Simulation summary

Within r2SCAN+U+rVV10, MnSeO3 in Pnma, orthorhombic is found to have a calculated band gap of 3.61 eV.
HgGeTe in P3m1, trigonal was studied in r2SCAN+rVV10, where its calculated band gap equals 0.00 eV.
Within r2SCAN+U, Ni2ScNbO6 in Pc is found to have a calculated band gap of 2.86 eV.
Within HSE06+D3, AgRuO5P in P2_12_12_1, orthorhombic is found to have a calculated band gap of 2.37 eV.
Within HSE06, CHF3 in R3m is found to have a calculated band gap of 10.90 eV.
Al4HfGeSb in Amm2, orthorhombic was studied in r2SCAN, where its calculated band gap equals 0.00 eV.
Within HSE06+D3, Bi2SiS5 in P-1, triclinic is found to have a calculated band gap of 2.36 eV.
NbTi3Ge2 in Pmc2_1, orthorhombic was studied in r2SCAN, where its calculated band gap equals 0.00 eV.